[PBEsol] orthorhombic Ru4PtNi [Cmmm]: ρ = 13.76 g/cm^3, mean nearest-neighbor separation = 2.598 angstrom, lattice parameter a = 3.743 angstrom, unit-cell edge length b = 11.34 angstrom, lattice constant c = 3.741 angstrom, average nearest-neighbor distance at the 12-coordinate Ru site = 2.642 angstrom
[PBEsol] rock-salt sodium fluoride [Fm-3m]: ρ = 2.782 g/cm^3, mean nearest-neighbor separation = 2.323 angstrom, lattice parameter a = 4.646 angstrom, average nearest-neighbor distance at the 6-coordinate F site = 2.323 angstrom; vs experiment: density 2.79 g/cm³ (cubic, single crystal, 298 K), a = 4.634 Å (fcc, 299 K)
[HSE06] Ba2YLuO5 [P1]: ρ = 6.287 g/cm^3, mean nearest-neighbor separation = 2.259 angstrom, lattice parameter a = 6.180 angstrom, unit-cell edge length b = 6.364 angstrom, lattice constant c = 9.419 angstrom, mean Lu–neighbor distance (4 nearest neighbors) = 2.155 angstrom
[HSE06] rhombohedral AgNaSn2Br6 [R3]: ρ = 4.048 g/cm^3, mean nearest-neighbor separation = 2.785 angstrom, lattice parameter a = 7.650 angstrom, lattice constant c = 20.59 angstrom, average nearest-neighbor distance at the 4-coordinate Br site = 3.035 angstrom
[r2SCAN] tetragonal V4NbGe4 [I4/m]: ρ = 7.089 g/cm^3, mean nearest-neighbor separation = 2.478 angstrom, lattice parameter a = 7.488 angstrom, lattice constant c = 4.906 angstrom, average nearest-neighbor distance at the 6-coordinate Ge site = 2.599 angstrom
[r2SCAN] hexagonal Mg4IrRhGe2 [P-6m2]: ρ = 6.454 g/cm^3, mean nearest-neighbor separation = 2.662 angstrom, lattice parameter a = 4.266 angstrom, lattice constant c = 8.778 angstrom, average nearest-neighbor distance at the 3-coordinate Rh site = 2.463 angstrom
[r2SCAN] cubic TiFe4Pd [F-43m] (remark: doubtful): ρ = 7.940 g/cm^3, mean nearest-neighbor separation = 2.541 angstrom, lattice parameter a = 6.811 angstrom, average nearest-neighbor distance at the 16-coordinate Ti site = 2.854 angstrom
[r2SCAN] monoclinic Ba2La2O2Se3 [C2/m]: ρ = 5.420 g/cm^3, mean nearest-neighbor separation = 2.551 angstrom, lattice parameter a = 14.19 angstrom, unit-cell edge length b = 4.336 angstrom, lattice constant c = 9.817 angstrom, ∠(a, c) of the conventional cell = 123.6 degrees
[r2SCAN] tetragonal cobalt monoaluminide [P4/mmm]: ρ = 6.341 g/cm^3, mean nearest-neighbor separation = 2.445 angstrom, lattice parameter a = 2.822 angstrom, lattice constant c = 2.825 angstrom, average nearest-neighbor distance at the 12-coordinate Co site = 2.571 angstrom; vs experiment: CoAl (B2, Pm-3m): density 6.14 g/cm³ (from lattice parameters)
[r2SCAN] Ti2TaNbGe4As4 [I4mm]: ρ = 7.926 g/cm^3, mean nearest-neighbor separation = 2.639 angstrom, lattice parameter a = 5.037 angstrom, lattice constant c = 15.85 angstrom, mean Nb–neighbor distance (9 nearest neighbors) = 2.745 angstrom, mean Ta–neighbor distance (9 nearest neighbors) = 2.745 angstrom
[r2SCAN] ZrSi7 [Fm-3m]: ρ = 3.985 g/cm^3, mean nearest-neighbor separation = 2.768 angstrom, lattice parameter a = 7.828 angstrom, average nearest-neighbor distance at the 12-coordinate Si site = 2.768 angstrom
[r2SCAN] orthorhombic ZnAlAsO [Pca21]: ρ = 4.632 g/cm^3, mean nearest-neighbor separation = 2.024 angstrom, lattice parameter a = 6.187 angstrom, unit-cell edge length b = 7.118 angstrom, lattice constant c = 5.968 angstrom, average nearest-neighbor distance at the 4-coordinate As site = 2.412 angstrom
[r2SCAN] orthorhombic HfGa2 [Cmcm]: ρ = 9.921 g/cm^3, mean nearest-neighbor separation = 2.721 angstrom, lattice parameter a = 3.983 angstrom, unit-cell edge length b = 14.12 angstrom, lattice constant c = 3.786 angstrom, Ga-site bond distance averaged over the first neighbor shell = 2.803 angstrom
[PBEsol] triclinic LiI2 [P-1]: ρ = 4.023 g/cm^3, mean nearest-neighbor separation = 2.736 angstrom, lattice parameter a = 4.533 angstrom, unit-cell edge length b = 4.540 angstrom, lattice constant c = 12.08 angstrom, I-site bond distance averaged over the first neighbor shell = 3.076 angstrom
[r2SCAN+rVV10] monoclinic WMo2STe3Se2 [Cm]: ρ = 7.523 g/cm^3, mean nearest-neighbor separation = 2.551 angstrom, lattice parameter a = 17.54 angstrom, unit-cell edge length b = 3.395 angstrom, lattice constant c = 7.209 angstrom, ∠(a, c) of the conventional cell = 102.7 degrees
[r2SCAN] monoclinic Na4H4TeSSe2 [Cm]: ρ = 2.836 g/cm^3, mean nearest-neighbor separation = 1.906 angstrom, lattice parameter a = 8.269 angstrom, unit-cell edge length b = 9.550 angstrom, lattice constant c = 6.894 angstrom, ∠(a, c) of the conventional cell = 117.2 degrees
[HSE06] monoclinic Be2ZnCdS4 [Pc]: ρ = 3.744 g/cm^3, mean nearest-neighbor separation = 2.190 angstrom, lattice parameter a = 6.071 angstrom, unit-cell edge length b = 6.351 angstrom, lattice constant c = 9.608 angstrom, ∠(a, c) of the conventional cell = 129.1 degrees
[r2SCAN] tetragonal Ca2ScO3Cl [P4/nmm]: ρ = 3.221 g/cm^3, mean nearest-neighbor separation = 2.210 angstrom, lattice parameter a = 3.998 angstrom, lattice constant c = 13.45 angstrom, Ca-site bond distance averaged over the first neighbor shell = 2.393 angstrom
[r2SCAN] orthorhombic Ti2CN [Pmma]: ρ = 5.146 g/cm^3, mean nearest-neighbor separation = 2.133 angstrom, lattice parameter a = 5.016 angstrom, unit-cell edge length b = 3.007 angstrom, lattice constant c = 5.209 angstrom, average nearest-neighbor distance at the 6-coordinate Ti site = 2.142 angstrom
[PBEsol] orthorhombic SnCd2Te3 [Ama2]: ρ = 7.130 g/cm^3, mean nearest-neighbor separation = 3.010 angstrom, lattice parameter a = 6.047 angstrom, unit-cell edge length b = 18.25 angstrom, lattice constant c = 6.133 angstrom, average nearest-neighbor distance at the 4-coordinate Sn site = 3.039 angstrom
[PBEsol] rhombohedral FePbF6 [R-3]: ρ = 4.205 g/cm^3, mean nearest-neighbor separation = 1.916 angstrom, lattice parameter a = 5.950 angstrom, lattice constant c = 14.57 angstrom, average nearest-neighbor distance at the 6-coordinate Fe site = 1.853 angstrom
[r2SCAN] ZrSe2 [P21/m]: ρ = 5.834 g/cm^3, mean nearest-neighbor separation = 2.707 angstrom, lattice parameter a = 5.414 angstrom, unit-cell edge length b = 3.971 angstrom, lattice constant c = 6.935 angstrom, ∠(a, c) of the conventional cell = 107.9 degrees; vs experiment: ZrSe2 (P-3m1): density 5.47 g/cm³
[r2SCAN] tetragonal TiTaCoAl5 [P4/mmm] (remark: not the ground state): ρ = 5.709 g/cm^3, mean nearest-neighbor separation = 2.703 angstrom, lattice parameter a = 3.823 angstrom, lattice constant c = 8.411 angstrom, average nearest-neighbor distance at the 12-coordinate Co site = 2.760 angstrom
[r2SCAN] rhombohedral RbBa2O6At [R-3]: ρ = 6.008 g/cm^3, mean nearest-neighbor separation = 2.203 angstrom, lattice parameter a = 6.531 angstrom, lattice constant c = 14.95 angstrom, average nearest-neighbor distance at the 6-coordinate Ba site = 2.798 angstrom
[r2SCAN] monoclinic Ta2NbCN2 [Cm]: ρ = 12.44 g/cm^3, mean nearest-neighbor separation = 2.216 angstrom, lattice parameter a = 5.955 angstrom, unit-cell edge length b = 5.735 angstrom, lattice constant c = 7.875 angstrom, ∠(a, c) of the conventional cell = 100.8 degrees
[r2SCAN] Au4ZnGe2 [P4/mmm]: ρ = 13.05 g/cm^3, mean nearest-neighbor separation = 2.721 angstrom, lattice parameter a = 4.464 angstrom, lattice constant c = 6.376 angstrom, average nearest-neighbor distance at the 12-coordinate Au site = 2.964 angstrom
[r2SCAN+rVV10] tetragonal calcium dicarbide [P42/mnm]: ρ = 2.084 g/cm^3, mean nearest-neighbor separation = 1.658 angstrom, lattice parameter a = 4.387 angstrom, lattice constant c = 5.307 angstrom, average nearest-neighbor distance at the 2-coordinate Ca site = 2.478 angstrom; vs experiment: CaC2 (tetragonal, I4/mmm): density 2.22 g/cm³ (298 K)
[PBEsol] AgCaYF6 [P3]: ρ = 5.200 g/cm^3, mean nearest-neighbor separation = 2.307 angstrom, lattice parameter a = 6.098 angstrom, lattice constant c = 3.479 angstrom, average nearest-neighbor distance at the 6-coordinate Ag site = 2.546 angstrom
[PBEsol] triclinic Cd6TeS5 [P1]: ρ = 5.758 g/cm^3, mean nearest-neighbor separation = 2.563 angstrom, lattice parameter a = 4.125 angstrom, unit-cell edge length b = 7.039 angstrom, lattice constant c = 10.38 angstrom, mean Te–neighbor distance (4 nearest neighbors) = 2.790 angstrom
[r2SCAN] Mo10AlSn [C2/m]: ρ = 9.631 g/cm^3, mean nearest-neighbor separation = 2.712 angstrom, lattice parameter a = 8.891 angstrom, unit-cell edge length b = 6.433 angstrom, lattice constant c = 7.026 angstrom, ∠(a, c) of the conventional cell = 108.5 degrees
[r2SCAN] cubic MgZrCuZn [F-43m]: ρ = 6.095 g/cm^3, mean nearest-neighbor separation = 2.786 angstrom, lattice parameter a = 6.435 angstrom, average nearest-neighbor distance at the 8-coordinate Zr site = 2.786 angstrom
[r2SCAN] AgAlSiSe4 [I-4]: ρ = 4.453 g/cm^3, mean nearest-neighbor separation = 2.356 angstrom, lattice parameter a = 5.976 angstrom, lattice constant c = 9.997 angstrom, average nearest-neighbor distance at the 2-coordinate Se site = 2.345 angstrom